DFT results

Ba2InAlO5 [P63/mmc], (10-10) surface, ending in half a plane of O over Ba3In2O2, 4 O and Ba2Al4O4
functional: r2SCAN
surface formation energy: 1.0 J m-2